Computed values

crystal  system  functional  remark  quadrupole coupling eQVzz/h of ²⁷Al [MHz]  net spin on the atom (in its Voronoi cell) [electrons]
alpha-alumina  complex formed by substitutional Ge on the Al site and a H interstitial, charge +1, spin 1/2, about C1 symmetry, nucleus: Al with 6 O at 1.83 to 1.99 Å, 3.45 Å from the atom with the most spin  DD-PBE0 on HSE06 geometries  this charge is never the stable one  -3.11  0.005